First-principles data

Boltzmann equation in r2SCAN run on monoclinic ZrVO₄ (space group P2/c, monoclinic) finished: fractional contribution of intermode tunnelling to κph at room temperature from the phonon Boltzmann equation in r2SCAN = 5.76 %, mean relative phonon linewidth at room temperature (r2SCAN) = 1.8 %
r²SCAN run on stannite Cu₂CdSiTe₄ finished: κL along the highest-κ direction at room temperature (r2SCAN, BTE) = 5.32 W/mK
Boltzmann equation in r2SCAN run on trigonal Ba₃ZnTa₂O₉ (space group P-3m1, trigonal) finished: fractional contribution of intermode tunnelling to κph at room temperature from the phonon Boltzmann equation in r2SCAN = 10.00 %, κL anisotropy (max/min) at room temperature from the r²SCAN phonon BTE = 1.21, minimum principal component of κph(300 K) from the BTE at the r²SCAN level = 4.17 W/mK, mean fractional phonon linewidth at room temperature from r²SCAN Boltzmann transport calculations = 1.90 %, κl,avg at room temperature (r²SCAN) = 4.74 W/mK; vs experiment: thermal conductivity = 3.9 W/(m K) (complex perovskite, ceramic)
r²SCAN run on hexagonal SrRh₆Si₄ (space group P-6m2, hexagonal) finished: width of the spectral range with hyperbolic behavior = 0.00 eV, metric chroma (C*) = 6, lightness in CIE L*a*b* colour space = 79, redness (a*) = -2, b* value = 5, minimum ħω_p over polarizations = 3.26 eV
r2SCAN with independent particles and HSE06's gap, at 589 nm run on tetragonal LiYMo₂O₈ (space group I-4, tetragonal) finished: double refraction at 589 nm (if that is longer than the direct-gap wavelength) = 0.078, sub-direct-gap refractive index n(589 nm) = 2.15
Meep, on r2SCAN run on orthorhombic La₂CdGe₃ (space group Pnma, orthorhombic) finished: wire-grid polarizer extinction ratio at 193 nm = 14.3 dB, pass-axis transmittance of the wire grid at 193 nm = 29 %
r2SCAN+rVV10 run on Al5As3S3 (space group Pmm2) finished: theoretical bandgap energy = 1.87 eV
r²SCAN run on tetragonal Pr₂Ni₂Cd (space group P4/mbm, tetragonal) finished: transport spin polarization (negative if minority spins dominate) = 0.00 %, lowest plasma frequency ωp along any direction = 3.20 eV, maximum plasma frequency over all directions = 3.79 eV, ρλ figure of merit = 17.9 10⁻¹⁶ Ω m², ρλ along the best axis = 13.6 10⁻¹⁶ Ω m², product of bulk resistivity and mean free path along the least favourable axis = 21.3 10⁻¹⁶ Ω m²